Computed values

[HSE06 on r2SCAN+rVV10 geometries] a (001) superlattice of rock-salt MgO and CaO, 3 and 1 cation planes in turn, stress-free (remark: not checked against measurements): energy relative to 0.75 rock-salt MgO + 0.25 rock-salt CaO = 232.0 meV per formula unit